Computed values

CaInSnBi [Pmmm, #47], 119Sn Mössbauer spectroscopy; r2SCAN+rVV10; tin isomer shift referenced to SnO₂ or CaSnO₃ 2.65 mm/s; quadrupole splitting ΔE_Q of Sn 1.27 mm/s; EFG tensor eigenvalue V_zz for Sn 13.2 ×10²¹ V/m²; η of the EFG at Sn 1
Sr₃Sn₂S₇ [Pbam, #55], 119Sn Mössbauer spectroscopy; r2SCAN; tin isomer shift referenced to SnO₂ or CaSnO₃ 1.29 mm/s; quadrupole splitting ΔE_Q of Sn 0.64 mm/s; EFG tensor eigenvalue V_zz for Sn -7.02 ×10²¹ V/m²; η of the EFG at Sn 0.79